DFT results

crystal & symmetry & theory & remark & formation energy from the elements [eV/atom] & observed \\
\hline
GeSn$_{2}$SSe$_{2}$ & P3m1 & DFT (PBEsol) & - & -0.38 & - \\
Nd2Mn12P7 & P-3 & DFT (PBE) & - & -0.61 & - \\
lead zirconium oxide (PbZrO$_{3}$) & Pnma & DFT (r2SCAN) & - & -2.76 & - \\
GeSe & P63mc & SCAN & doubtful: it includes the strain energy of another functional's geometry & -0.04 & GeSe (Pnma): formation enthalpy = -50.3 kJ/mol (298.15 K, fluorine combustion calorimetry) \\
AuAg4 & Ccce & LAK & doubtful: it includes the strain energy of another functional's geometry & 0.16 & - \\
Nb-V-W compound NbV$_{2}$W$_{3}$ & Cmmm & SevenNet-l3i5 (machine-learned potential) & - & -0.10 & - \\
SbB3N4 & Pmm2 & DFT-LDA & - & -0.28 & - \\
potassium scandium zirconium oxide (KScZr$_{2}$O$_{6}$) & Amm2 & DFT (PBEsol) & - & -3.12 & - \\
lithium indium selenide (LiInSe$_{2}$) & P-4m2 & WC & - & -0.83 & - \\
Ta2NbC3 & I4/mmm & PET-OMat-S (machine-learned potential) & - & -0.60 & - \\
magnesium cadmium zinc selenide (Mg$_{3}$CdZn$_{2}$Se$_{6}$) & P3m1 & DFT (PBE) & - & -0.95 & - \\
hafnium carbide (HfC) & P6$_{3}$/mmc & DFT-LDA & doubtful: it includes the strain energy of another functional's geometry & -0.71 & HfC (cubic, Fm-3m): formation enthalpy = -225.9 kJ/mol (298 K) \\
SnSiO$_{4}$ & P2 & WC & doubtful: it includes the strain energy of another functional's geometry & -2.06 & - \\
Ru-Cu compound Ru$_{2}$Cu & I4/mcm & DFT (PBE) & doubtful: it includes the strain energy of another functional's geometry & 0.45 & - \\
SnGe & P63/mmc & DFT (PBE) & doubtful: it includes the strain energy of another functional's geometry & 0.20 & - \\
vanadium cobalt boride (V$_{4}$Co$_{2}$B) & Fd-3m & DFT (PBE) & - & -0.18 & - \\